DFT results

bare β-Si3N4(10-10), Hf atom (in C6H17HfN3; bonded to 3 N, and to 2 N of the surface) of reacted Hf(NMe2)4 (split into C6H17HfN3 (on N and Si), H (on N) and C2H6N (on Si)), coverage 0.76 per nm²; r²SCAN+rVV10 (remark: other products may be lower); minimum Hf–N bond length: 1.99 Å; largest bonded Hf–N distance: 2.54 Å; shortest Hf(adsorbate)–N(surface) bond length: 2.06 Å; maximum bond length r_max(Hf–N_surf): 2.41 Å; vertical distance above the highest heavy atom of the adsorbate-free surface: 1.8 Å